{"compound": "cubic Be4WO7", "space_group": "F-43m", "method": "strained cells' stresses (r2SCAN)", "longitudinal modulus used as AMSET input [GPa]": 372}
{"compound": "rhombohedral Y2SiCl2", "space_group": "R-3m", "system": "temperature: 600, bands: hse06, carriers: electrons, doping: 20", "method": "strained cells' stresses (r2SCAN+rVV10)", "longitudinal modulus used as AMSET input [GPa]": 54}
{"compound": "trigonal MoSeS", "space_group": "P-3m1", "system": "temperature: 300, bands: hse06, carriers: holes, doping: 19", "method": "strained cells' stresses (r2SCAN+rVV10)", "longitudinal modulus used as AMSET input [GPa]": 103}
{"compound": "ZnBe4S5", "space_group": "Imm2", "system": "temperature: 300, bands: hse06, carriers: holes, doping: 19", "method": "strained cells' stresses (r2SCAN)", "longitudinal modulus used as AMSET input [GPa]": 174}